Calculated properties

Within DFT-PBEsol, Ru diffusion along the Rh(111)/O-terminated α-quartz SiO2(0001) coincidence interface (lattices matched 13:4 by surface cells, in-plane rotation 13.9°, SiO2 lattice strained to fit by -1.5% and -1.5%) (remark: the same calculation in r2SCAN missed its lab check; an idealized interface) is found to have an E(substitutional Ru) − E(most stable Ru state there) of 0.22 eV, a relative energy of the substitutional Ru–vacancy pair on Rh sites, referenced to the most stable Ru state there of 0.00 eV and an energy difference between the Ru interstitial or interstitialcy and the most stable state of Ru there of 1.43 eV.

Within DFT (r2SCAN), an In atom (bonded to 5 O; 3.77 Å from the defect) at an O vacancy (charge +2; the missing O was bonded to 2 Ga and 2 Zn; nearest metals Ga at 2.1 Å, Zn at 2.2 Å, Zn at 2.3 Å, Ga at 2.4 Å and In at 3.4 Å) in amorphous InGaZnO4 quenched at 3 K/ps (remark: such values missed their lab check, which had only other elements; a learned potential made the glass) is found to have an indium-115 quadrupolar coupling C_Q of -254 MHz and an asymmetry parameter η of the electric field gradient tensor of 0.74.

The reaction CH3* + H* → CH4(g) (recombinative desorption) at two bonded surface atoms (Al-CH3 and As-H) on otherwise clean (110)-oriented GaAs surface (1.35 nm² simulation cell) was studied in r2SCAN+rVV10, where its ZPE correction to the barrier equals -0.06 eV and its ΔZPE of reaction (to separated products) equals 0.04 eV.

Within DFT (r2SCAN), the complex formed by a vacancy on the O sublattice and a Sc dopant on a Hf site in monoclinic HfO2 (energetically preferred configuration in each charge state) (remark: not checked against measurements) is found to have a relaxation volume ΔV_rel of the 0 charge state of -1.1 Å^3.

Within DD-PBE0 on HSE06 geometries, the complex formed by a Cd dopant on a Ga site and a B dopant on a Ga site in wurtzite GaN (#186) (charge 0, spin 1/2, about C1 symmetry, nucleus: Cd with 4 N at 2.14 to 2.35 Å, part of the defect, 2.35 Å from the atom with the most spin) is found to have a Voronoi spin population of the atom of 0.038 electrons.

Cleavage fracture on a (111) plane decorated with Os_Rh substitutional defects in Rh (#225) (4.0 Os atoms/nm² (1 per 4 primitive in-plane cells), charge-neutral supercell, cleavage plane between atomic layers 2.19 Å apart, Os in the crystal prior to cleavage) was studied in DFT (r2SCAN) (remark: r2SCAN probably overstates the clean faces' magnetism), where its Os Bader charge equals 0.16 e, its minimum Os-Rh distance equals 2.671 Å and its elongation along the sheet normal equals 0.04 Å.

the ring opening of Si(OH)2O(SiH2O) (a cluster model for strained SiO2) by H3PO4 in water at the Si–O bond of Si(OH)2-O (explicit solvation by 3 further H2O, 1 mol dm⁻³ etchant, by an associative mechanism) was studied in ωB97M-V/C-PCM//B3LYP-D4 (remark: this method missed its lab check), where its ΔGIM relative to the sum of the isolated reactants (adduct intermediate, T = 25 °C) equals -12.1 kJ mol⁻¹.

A Ga atom (bonded to 5 O; 3.89 Å from the defect) at an O vacancy (charge +2; the missing O was bonded to 2 Ga and 1 Zn; nearest metals Ga at 1.9 Å, Zn at 2.3 Å, Ga at 2.6 Å, Zn at 3.2 Å and Zn at 3.2 Å) in amorphous mixed oxide of indium, gallium and zinc in the atomic proportions 1:2:1 was studied in DFT (r2SCAN) (remark: not checked against measurements; a learned potential made the glass; without the cell's charged background, about 0.2 eV higher per unit of positive charge; with the core hole its sign may differ), where its initial-state Ga 1s core-level binding energy shift relative to the Ga average in the defect-free film equals -0.17 eV and its Ga 1s BE shift (initial state only, same atom, defective minus pristine) equals -0.24 eV.

Within r2SCAN molecular dynamics, the recoil ejection of Al from the surface of α-Al2O3(0001), hydroxylated (bridging OH: 15.3 per nm²) (kick along the outward normal to the Al atom, which has 6 Al-O bonds to the surface and lies 1.76 Å below the highest atom, 1.37 nm² cell at 0 K, one trajectory after a recoil of 8.111 eV, the departing fragment being the kicked atoms with any ligands that hung on them, less any that have broken away) (remark: may be off, as the trajectory didn't conserve energy well) is found to have an E⊥ of the departing fragment at 7.47 fs of 5.51 eV, an E⊥ of the departing fragment at 17.02 fs of 2.64 eV, an E⊥ of the departing fragment at 30.7 fs of 1.20 eV, an E⊥ of the departing fragment at 54.94 fs of 0.41 eV, an E⊥ of the departing fragment at 96.93 fs of 0.20 eV and an E⊥ of the departing fragment at 127.67 fs of 1.09 eV.

A Ti atom (in C6H18N3Ti; bonded to 3 N, and to Ge of the surface) of the adsorbed product of the step Ti(NMe2)4 → Ti(NMe2)3* + NMe2* on bare Ge(100), with buckled dimers (p(2×2)) (coverage 0.78 per nm²) was studied in r2SCAN ΔSCF on r2SCAN+rVV10 geometries (remark: not checked against measurements; the product may have lower forms; less sure, as electrons probably drifted into a level that the hole pulls down; less sure for a transition metal in a compound), where its core-level Ti 2p3/2 binding-energy shift (relative to Ti bonded to 4 N in gaseous Ti(NMe2)4) equals -0.14 eV and its final-state (screening) part of the Ti 2p3/2 shift (relative to Ti bonded to 4 N in gaseous Ti(NMe2)4) equals -2.28 eV.

Within RPBE on PBEsol geometries, W_Ir at the 60° 1/2⟨110⟩ dislocation in Ir (#225) (b = 1/2⟨110⟩, ξ ∥ ⟨110⟩, (111) glide plane, defect repeated periodically every 8.1 Å along the line) (remark: the same calculation in r2SCAN missed its lab check in other metals) is found to have a binding energy to the dislocation (positive = attractive) of 0.39 eV.

Within hybrid DFT (HSE06), the complex formed by a vacancy on the N sublattice and a Ca dopant on an Al site in wurtzite AlN (#186) (charge +1, spin 1/2, about Cs symmetry, nucleus: Al with 4 N at 1.85 to 1.91 Å, 2.94 Å from the atom with the most spin, mean of 2 alike) (remark: the isotropic part lacks core polarization) is found to have a ²⁷Al principal hyperfine constant Aii (smallest in magnitude) of 8.64 MHz, a principal ²⁷Al hyperfine coupling of second-largest magnitude of 8.73 MHz and an aluminum-27 A-tensor principal value with the largest magnitude of 11.0 MHz.

a Ga vacancy near the Al2O3/As-terminated In0.5Ga0.5As(001) interface (8.4 Å deep in In0.5Ga0.5As at the lower interface 2, As-terminated In0.5Ga0.5As(001)/Al2O3, 4 As neighbours) was studied in hybrid DFT (HSE06) (remark: one site in one model; the defect moves or rebonds away from this site; not converged with the cell's size; this method missed its lab check), where its effective correlation energy U (negative for negative-U behavior), charge state 0 equals -0.35 eV.

One impact of a neutral 25 eV Br atom on rearranged form of amorphous Si3N4 with F and NH (incident along the normal, aimed at a point 0.1 Å from the highest Si atom, on a line that passes 0.69 Å from F 0.6 Å above the top and 0.10 Å from Si 0.8 Å below the top, slab at 0 K, depths below the host's highest atom, negative above it) was studied in r2SCAN molecular dynamics (remark: one trajectory, not a mean; a learned potential made the glass), where its projectile kinetic energy Ek at time 1.2 fs equals 25.08 eV, its projectile kinetic energy Ek at time 9.3 fs equals 25.06 eV, its projectile kinetic energy Ek at time 17.4 fs equals 24.60 eV, its projectile kinetic energy Ek at time 25.5 fs equals 20.61 eV, its projectile kinetic energy Ek at time 29.2 fs equals 17.16 eV and its projectile kinetic energy Ek at time 35.3 fs equals 12.94 eV.

An O atom (bonded to 3 Ga; 3.49 Å from the defect) at an O vacancy (charge 0; the missing O was bonded to 3 Ga; nearest metals Ga at 1.5 Å, Ga at 1.6 Å, Ga at 2.1 Å, Ga at 3.3 Å and Ga at 3.4 Å) in In-Ga-O in the amorphous phase (In:Ga at. ratio 1:5) was studied in HSE06 on r2SCAN geometries (remark: such values missed their lab check; a learned potential made the glass), where its ¹⁷O quadrupole coupling C_Q (eQV_zz/h) equals 5.03 MHz.

Within hybrid DFT (HSE06), an O vacancy near the interface of SiO2 on polar 4H-SiC surfaces (5.2 Å into the amorphous SiO2 from interface 1, the Si face, (0001), of 4H-SiC against SiO2, total charge 0, reaction: Si-Si + NH3 → Si-NH2 + H-Si) (remark: one path at one site in one model; an end point may not be fully relaxed; not checked against measurements) is found to have a relative energy of the transition state (zero: separated neutral site and NH3 gas molecule) of 1.03 eV and a final-state energy relative to the isolated neutral site and gas-phase NH3 of -1.26 eV.

the reaction Al(EtCp)I2* → Al(EtCp)I* + I* on Al/Ir-terminated IrAl(110) was studied in optB88-vdW//rev-vdW-DF2 (remark: the same calculation in rev-vdW-DF2 missed its lab check; an adsorbate's ring lies on the surface, and has nearly left its metal; DFT didn't follow the whole path), where its activation energy from the adsorbed reactant equals 0.05 eV.

Within r2SCAN+rVV10 on r2SCAN geometries, cleavage fracture on a (111) plane decorated with Ge_Si substitutional defects in Si (#227) (Γ_Ge = 7.8 nm⁻² (1 per primitive 2D cell), cell charge q = 0, cleaved between atomic planes spaced by 2.36 Å) (remark: not checked against measurements) is found to have a relaxed ΔW_sep per Ge atom (bulk-to-surface E_seg, negative if embrittling) of -0.14 eV, a relative change in relaxed W_sep vs. the pure crystal of -5.1 % and a relaxed work of separation W_sep (both surfaces combined) of 3.23 J/m^2.

Within DFT-PBEsol, a single Re adatom on graphene (remark: the same calculation in r2SCAN+rVV10 missed its lab check on barriers; assumes that the spin changes freely along the path; functionals disagree on its spin) is found to have an activation energy for adatom hopping along the easiest direction of 0.520 eV.

Within binary-encounter-Bethe (BEB) theory on G0W0 levels//ωB97X-D3(BJ), gaseous BF2(OH) (name: difluoro(hydroxy)borane) (remark: this method missed its lab check) is found to have a peak value of the total electron ionisation cross-section Q_ion of 5.54 Å².

V_O + H near the interface of a-HfO2 on a-SiO2 (z = 2.7 Å into amorphous HfO2, with z = 0 at interface 1) was studied in HISS (remark: one site in one model; a metastable level in HSE06; the passivant doesn't stay bonded at the defect; the same calculation in HSE06 missed its lab check), where its +2/+1 trap level above the valence band edge of amorphous HfO2 equals 2.03 eV.

Within r2SCAN+rVV10, the polar Pca2₁ phase of ZrO2 with 12.5 cat.% Ce (biaxially strained (-2%) (111) film, single Zr28Ce4O64 SQS, coherent polarization reversal by exchange of the polar and nonpolar spacer layers) (remark: not checked against measurements) is found to have a switching barrier Eb of 13.6 meV per formula unit, a total energy change on polarization reversal with the dopant configuration frozen of 5.9 meV per formula unit, a spontaneous polarization Ps (half the switched charge along c) of 48.8 μC cm⁻² and a spontaneous polarization along the film normal of 29.1 μC cm⁻².

a shorted capacitor of tetragonal (P4mm) PbTiO3 (001) between Co-ended CoAl(001) electrodes (16 cation planes thick, ending in TiO2 below and PbO above, CsCl-type CoAl strained to fit the film, abrupt single-domain model, polarized away from the top interface, at the interface that the polarization points away from) was studied in r2SCAN+rVV10 (remark: not checked against measurements), where its N_contacts/A for O(film)–Co(electrode) equals 6.6 per nm², its shortest distance from a film oxygen atom to an electrode cobalt atom equals 1.81 Å, its average length of interfacial contacts between O atoms of the film and Co atoms of the electrode equals 1.81 Å, its N_contacts/A for Pb(film)–Co(electrode) equals 6.6 per nm², its shortest distance from a film lead atom to an electrode cobalt atom equals 2.47 Å and its average length of interfacial contacts between Pb atoms of the film and Co atoms of the electrode equals 2.47 Å.

the Sb_Mo defect 5.2 Å below the Mo(111) surface was studied in BEEF-vdW on rescaled rev-vdW-DF2 geometries (remark: the same calculation in rev-vdW-DF2 missed its lab check on pure metals), where its Sb-on-Mo defect formation energy E_f (chemical potentials: gas-phase SbH3 − 3/2 H2 for Sb, elemental solid for Mo) equals -0.23 eV.

The complex formed by a Si dopant on a Ga site and a Be dopant on a Ga site in β-Ga2O3 (#12) (charge 0, at a 4-fold site of Ga, C1 symmetry, local vibrational mode: the 4th highest of 4, mostly of atoms other than the defect's Si and Be) was studied in DFT (r2SCAN) (remark: its lab check passed, but had no case like this; may lie within the host's longitudinal optical band), where its harmonic wavenumber ν̃ equals 820 1/cm.

Within DFT (r2SCAN), a Re dopant on a Ce site in ceria (CeO2) (#225) (remark: the spin is unsure) is found to have an unpaired electron number in the q = +3 state of 0.0, an unpaired electron number in the q = +2 state of 1 and an unpaired electron number in the q = +1 state of 2.

the reaction AlH(N(CH3)2)* → AlH* + N(CH3)2* on Al-terminated D023-ZrAl3(110) was studied in RPBE//rev-vdW-DF2 (remark: this method puts whole depositions too far uphill), where its reaction energy relative to isolated adsorbed species, without coadsorbate interactions equals -0.12 eV.

Within PBEsol on HSE06 geometries, the complex formed by a Ti dopant on a Si site and a Cl dopant on a C site in 4H-SiC (4H polytype, charge -1, spin 1, on the quasi-cubic site of C and the quasi-cubic site of Si, about Cs symmetry, nucleus: Ti with 4 C at 2.05 to 2.47 Å and 1 Cl at 2.37 Å, part of the defect and with the most spin) is found to have a Voronoi spin population of the atom of 1.028 electrons.

Zr(NEtMe)4 adsorbed on α-cristobalite SiO2(101) with 4.9 F per nm² (adsorbed without dissociation, 0.61/nm²) was studied in rev-vdW-DF2//r2SCAN+rVV10 (remark: not checked against measurements), where its binding energy to the surface (negative if bound) equals -0.58 eV.

Within PW6B95-D3(BJ)//ωB97X-D3(BJ), an intermediate of the gas-phase ligand exchange Ru(acac)3 + BH3 → RuH(acac)2 + BH2OC(CH3)(CHC(CH3)(O)) (doublet, with both the old and the new bonds; acac: acetylacetonate) (remark: not checked against measurements) is found to have an enthalpy change from the free reactants at 298 K of -76.0 kJ mol⁻¹.

Within harmonic transition-state theory on optB88-vdW//rev-vdW-DF2, the reaction N2H4* → NH2NH* + H* on Ru(10-15) precovered with 0.6 cymene per nm² (1.69 nm² cell, cymene: p-cymene) (remark: the same calculation in rev-vdW-DF2 missed its lab check on clean surfaces' barriers; the search may have missed a lower arrangement of the layer) is found to have a decadic logarithm of the forward rate coefficient in s⁻¹ at 200 °C of 8.3, a decadic logarithm of the forward rate coefficient in s⁻¹ at 300 °C of 9.1, a decadic logarithm of the forward rate coefficient in s⁻¹ at 400 °C of 9.8 and a log10 of the reverse rate constant in s⁻¹ at 300 °C, per site at unit coverages of 5.0.

Zn2SnO4 (P4122) doped to 3.1×10²¹ cm⁻³ with Mo on the Sn sublattice (25% of sites) (neutral dopants in a periodic supercell, undoped r2SCAN lattice parameters, without SOC) was studied in HSE06 on r2SCAN geometries (remark: not checked against measurements), where its mean energy of the minority-spin Mo d level in the conduction band above the valence band edge equals 5.33 eV, its E_min − E_VBM of the minority-spin Mo d level in the conduction band equals 4.66 eV, its E_top(Mo d, minority spin, in CB) − E_VBM equals 5.75 eV, its filling fraction of the minority-spin Mo d level resonant with the conduction band equals 0.0 % and its Mo character of the minority-spin Mo d resonance in the conduction band equals 70 %.